Calculated properties

| crystal | space group | functional | remark | excess enthalpy over a mechanical mixture of Cmmm Ta$_5$Al and Cmmm Zr$_5$Al [meV/atom] |
|---|---|---|---|---|
| AlTa$_2$Zr$_3$ | No. 65 | AM05 | doubtful: it includes the strain energy of another functional's geometry | 104.0 |
| Zr2Ta3Al | Cmmm | PET-MAD-S 1.6 (machine-learned potential) | doubtful: the cell and its end members may not have kept one structure | 89.86 |